{"compound": "the transition state of the gas-phase insertion SiH(CH3)3 + GeH2 → CH3Si(CH3)2GeH3", "system": "singlet path", "method": "ωB97X-D3(BJ)", "abs(ν_imag) [cm-1]": 366, "Hirshfeld charge of the first reactant fragment [e]": 0.11}
{"compound": "transition state of the gas-phase ligand exchange Pt(CH3)3Cp + SiH3N(CH3)2 → Pt(N(CH3)2)(CH3)2Cp + SiH3CH3", "system": "singlet path", "method": "ωB97X-D3(BJ)", "abs(ν_imag) [cm-1]": 132, "length of the additional Pt-Si bond between the two reactants [Å]": 2.77, "MBO of the extra Pt–Si bond between the two reactants": 0.15, "Hirshfeld charge of the first reactant fragment [e]": 0.19}
{"compound": "transition state of the gas-phase protolysis Ti(N(CH3)2)2Cl2 + HCl → Ti(N(CH3)2)Cl3 + HN(CH3)2", "system": "singlet path", "method": "ωB97X-D3(BJ)", "abs(ν_imag) [cm-1]": 618, "Hirshfeld charge of the first reactant fragment [e]": 0.26}
{"compound": "transition state of the gas-phase ligand exchange TiCpCl3 + AlH3 → TiHCl3 + AlH2Cp", "system": "singlet path, step 1 of 2", "method": "ωB97X-D3(BJ)", "abs(ν_imag) [cm-1]": 190, "Hirshfeld charge of the first reactant fragment [e]": 0.05}
{"compound": "transition structure for formation of WBr4I and SiH2BrI via gas-phase ligand exchange of WBr5 with SiH2I2", "system": "doublet path", "method": "ωB97X-D3(BJ)", "abs(ν_imag) [cm-1]": 87, "Hirshfeld charge of the first reactant fragment [e]": 0.01, "summed atomic spin populations Σρ_spin of the reactant 1 fragment": 0.96}
{"compound": "transition state of the gas-phase reaction CoCp(CO)2 + SiF(OSiH3)3 → CoF(CO)2 + Si(OSiH3)3(cyclo[CHCHCHCHCH])", "system": "triplet path, step 2 of 2; second reactant: a molecular model of a fluoride; surface modeled: silica", "method": "ωB97X-D3(BJ)", "remark": "another of the model's groups binds in the highest saddle, which may lie too low", "abs(ν_imag) [cm-1]": 79, "Hirshfeld charge of the first reactant fragment [e]": 0.33, "summed atomic spin populations Σρ_spin of the reactant 1 fragment": 1.91}
{"compound": "the transition state of the gas-phase ligand exchange Ta(N(CH3)2)5 + SiH2Cl2 → Ta(N(CH3)2)4Cl + SiH2ClN(CH3)2", "system": "singlet path, step 2 of 2", "method": "ωB97X-D3(BJ)", "abs(ν_imag) [cm-1]": 83, "Hirshfeld charge of the first reactant fragment [e]": 0.18}
{"compound": "transition state of the gas-phase ligand exchange Ru(acac)2(CO)2 + BH3 → RuH(acac)(CO)2 + BH2OC(CH3)(CHC(CH3)(O))", "system": "singlet path, step 1 of 2; acac: acetylacetonate", "method": "ωB97X-V", "abs(ν_imag) [cm-1]": 227, "Hirshfeld charge of the first reactant fragment [e]": 0.37}
{"compound": "saddle point for the gas-phase GeH4 + CH3CH2OH → GeH3OCH2CH3 + H2 protonolysis reaction", "system": "singlet path", "method": "ωB97X-D3(BJ)", "abs(ν_imag) [cm-1]": 1305, "length of the additional Ge-H bond between the two reactants [Å]": 2.04, "MBO of the extra Ge–H bond between the two reactants": 0.14, "Hirshfeld charge of the first reactant fragment [e]": -0.04}
{"compound": "transition state of the gas-phase abstraction Rh(acac)3 + CH3 → Rh(CH3C(O)CHC(CH2)O)(acac)2 + CH4", "system": "doublet path; acac: acetylacetonate", "method": "ωB97X-D3(BJ)", "abs(ν_imag) [cm-1]": 1704, "Hirshfeld charge of the first reactant fragment [e]": -0.01, "summed atomic spin populations Σρ_spin of the reactant 1 fragment": 0.47}
{"compound": "saddle point of the gas-phase MoBr4 + CH3CH(CH3)OH → Mo(CH3CH(CH3)O)Br3 + HBr protolysis step", "system": "triplet path", "method": "ωB97X-D3(BJ)", "abs(ν_imag) [cm-1]": 657, "Hirshfeld charge of the first reactant fragment [e]": -0.07, "summed atomic spin populations Σρ_spin of the reactant 1 fragment": 1.95}
{"compound": "saddle point for the gas-phase Al(C2H5)2(CH3O) + CH3OH → Al(C2H5)(CH3O)2 + C2H6 protonolysis reaction", "system": "singlet path", "method": "ωB97X-D3(BJ)", "abs(ν_imag) [cm-1]": 1266, "length of the additional Al-H bond between the two reactants [Å]": 1.79, "MBO of the extra Al–H bond between the two reactants": 0.14, "Hirshfeld charge of the first reactant fragment [e]": -0.04}
{"compound": "saddle point for the gas-phase TaBr5 + PH3 → Ta(PH2)Br4 + HBr protonolysis reaction", "system": "singlet path", "method": "ωB97X-D3(BJ)", "abs(ν_imag) [cm-1]": 368, "Hirshfeld charge of the first reactant fragment [e]": 0.00}
{"compound": "saddle point for the gas-phase TaClI4 + HCl → TaCl2I3 + HI protonolysis reaction", "system": "singlet path", "method": "ωB97X-D3(BJ)", "abs(ν_imag) [cm-1]": 627, "Hirshfeld charge of the first reactant fragment [e]": 0.03}
{"compound": "transition structure for formation of VH(O)Cl2 and SiHCl3 via gas-phase ligand exchange of VOCl3 with SiH2Cl2", "system": "singlet path", "method": "ωB97X-D3(BJ)", "abs(ν_imag) [cm-1]": 104, "length of the additional V-Si bond between the two reactants [Å]": 2.88, "MBO of the extra V–Si bond between the two reactants": 0.27, "Hirshfeld charge of the first reactant fragment [e]": -0.04}
{"compound": "gas-phase insertion TS for WO2Cl2 + GeH2 → WO2(GeH2Cl)Cl", "system": "singlet path, step 2 of 2", "method": "ωB97X-D3(BJ)", "abs(ν_imag) [cm-1]": 44, "Hirshfeld charge of the first reactant fragment [e]": -0.19}
{"compound": "transition state of the gas-phase silylation Co(Me-amd)2 + SiH4 → Co(Me-amd)(SiH3) + HMe-amd", "system": "quartet path; HMe-amd: N,N'-dimethylacetamidine, Me-amd: N,N'-dimethylacetamidinate", "method": "ωB97X-D3(BJ)", "abs(ν_imag) [cm-1]": 1366, "length of the additional Co-H bond between the two reactants [Å]": 1.83, "MBO of the extra Co–H bond between the two reactants": 0.23, "Hirshfeld charge of the first reactant fragment [e]": 0.08, "summed atomic spin populations Σρ_spin of the reactant 1 fragment": 2.92}
{"compound": "first transition state for cleavage of the Al–N bond in the AlN cluster model Al(OH)2(H2O)-NHAl(OH)2(H2O) by H2PO4⁻ in aqueous solution", "system": "3 further explicit waters, etchant at 1 mol/L, a path on which the metal first binds the new group; at this point: Al-O forms", "method": "B3LYP-D4/C-PCM", "magnitude of the unstable-mode frequency [cm-1]": 100, "Al-O distance (forming bond) [Å]": 2.451, "angle between the forming bond and the leaving-group bond [degrees]": 81}
{"compound": "the transition state of the gas-phase ligand exchange Ta((CH3)3CN)(N(CH3)2)3 + BCl3 → Ta((CH3)3CN)(N(CH3)2)2Cl + BCl2N(CH3)2", "system": "singlet path, step 2 of 2", "method": "ωB97X-D3(BJ)", "abs(ν_imag) [cm-1]": 41, "Hirshfeld charge of the first reactant fragment [e]": 0.19}
{"compound": "the first transition state in the aqueous cleavage of the In-O bond of InF2(H2O)-OIn(OH)2(H2O) (a cluster model of In2O3) by HF2⁻", "system": "3 further explicit waters, etchant at 1 mol/L, a path on which the metal first binds the new group; at this point: In-F forms", "method": "B3LYP-D4/C-PCM", "magnitude of the unstable-mode frequency [cm-1]": 105, "In-F distance (forming bond) [Å]": 2.541}
{"compound": "transition state of the gas-phase protolysis MnCp2 + CH3SH → Mn(CH3S)Cp + CpH", "system": "sextet path", "method": "ωB97X-D3(BJ)", "abs(ν_imag) [cm-1]": 1177, "Hirshfeld charge of the first reactant fragment [e]": 0.02, "summed atomic spin populations Σρ_spin of the reactant 1 fragment": 4.89}
{"compound": "TS of the oxidative addition Mo(C6H6)(CO)2(g) + CH3OH(g) → MoH(C6H6)(CH3O)(CO)2(g)", "system": "singlet path", "method": "ωB97X-D3(BJ)", "abs(ν_imag) [cm-1]": 1045, "length of the additional C-H bond between the two reactants [Å]": 1.83, "MBO of the extra C–H bond between the two reactants": 0.15, "Hirshfeld charge of the first reactant fragment [e]": 0.23}
{"compound": "transition state of the gas-phase protolysis Pt(CH3)2(NH2)Cp + NH3 → Pt(CH3)(NH2)2Cp + CH4", "system": "singlet path", "method": "ωB97X-D3(BJ)", "abs(ν_imag) [cm-1]": 1402, "length of the additional Pt-H bond between the two reactants [Å]": 1.91, "MBO of the extra Pt–H bond between the two reactants": 0.13, "Hirshfeld charge of the first reactant fragment [e]": 0.07}
{"compound": "transition state of the gas-phase ligand exchange SiH2F2 + SiH4 → SiH3F + SiH3F", "system": "singlet path", "method": "ωB97X-D3(BJ)", "abs(ν_imag) [cm-1]": 223, "Si···Si separation in the additional bonding interaction between the two reactants [Å]": 2.77, "Mayer bond order (MBO) of the additional Si···Si interaction between the reactants": 0.22, "Hirshfeld charge of the first reactant fragment [e]": -0.09}